DFT results

Q: What does r2SCAN+U give for BaCrV2O8 in P-3m1?
A: The maximum integrated spin magnetization within an atomic sphere is 1.66 Bohr magnetons.

Task: estimate the r2SCAN+U shifted to the HSE06 gap result for Cu2NiTaO6 in P1, #1.
Answer: long-wavelength index of refraction 2.88, high-frequency dielectric constant ε∞ 8.28, birefringence in the long-wavelength limit 0.553, 589 nm birefringence 0.935, optical absorption edge at 1 μm⁻¹ (direct transitions only) 1.77 eV and calculated onset–gap separation (E_onset − E_gap) 0.07 eV

Task: estimate the r2SCAN meta-GGA result for VNiRhGa in I-4m2, #119.
Answer: net magnetic moment μ 0.3 Bohr magnetons per atom

Task: estimate the r2SCAN meta-GGA result for Bi3VO7 in P-1, #2.
Answer: 6s-projected electron count per Bi site in the occupied bands 1.7, VBM-referenced center of mass of the occupied Bi 6s partial DOS -8.07 eV, 6p-projected electron count per Bi site in the occupied bands 1.3, VBM-referenced center of mass of the occupied Bi 6p partial DOS -3.53 eV, 3d-projected electron count per V site in the occupied bands 3.0 and VBM-referenced center of mass of the occupied V 3d partial DOS -3.57 eV